DFT results

Compound & Space group & System & Functional & Remark & E_form [eV] \\
\hline
MgTi2Rh3 & P4/mmm & neutral Ti vacancy, 24-atom cell, from the pure elements & r2SCAN+rVV10 & doubtful: it includes the strain energy of another functional's geometry & 2.52 \\
WMo3S6Te2 & Pm & neutral Mo vacancy (site 3 of 3), 24-atom cell, from the pure elements & r2SCAN+SOC & doubtful: it includes the strain energy of another functional's geometry & 5.17 \\
Na₂AcBiSe₄ & P2/m & V_{Se}⁰ (next to 1 Ac, 2 Bi and 3 Na), 32-atom supercell, referenced to the pure elements & r2SCAN+D3(BJ)-ATM & - & 2.88 \\
TlMnVCl₆ & P312 & Cuᵢ⁰, 27-atom supercell, referenced to the pure elements & MACE-MPA-0 (machine-learned potential) & - & 0.72 \\